| Formula | Symmetry | experiment | Theory | Remark | Formation energy [eV/atom] |
|---|---|---|---|---|---|
| Ti3In | Pmmn | - | r2SCAN+rVV10 | doubtful: it includes the strain energy of another functional's geometry | -0.2 |
| stannite Ag2CdSnS4 | - | Ag2CdSnS4 (phase not stated): formation enthalpy = -383.3 kJ/mol (298 K) | PET-MAD-S 1.6+D3(BJ) (machine-learned potential) | - | -0.5 |
| rhombohedral LiSbTe2 | R-3m, no. 166 | - | DFT (PBEsol) | - | -0.4 |
| monoclinic Y6P3TeSe2 | C2/m, no. 12 | - | PET-MAD-S 1.6 (machine-learned potential) | - | -1.9 |
| Ba2CdSeO6 | Fm-3m | - | TM | - | -1.9 |
| monoclinic ordered AlSb0.25P0.75 | P21, no. 4 | - | DFT-LDA | doubtful: it includes the strain energy of another functional's geometry | -0.3 |
| trigonal Ta4Zr2C3 | P3m1, no. 156 | - | r2SCAN+SOC | - | -0.7 |
| hexagonal Fr3OBr | P63/mmc, no. 194 | - | r2SCAN meta-GGA | - | -1.5 |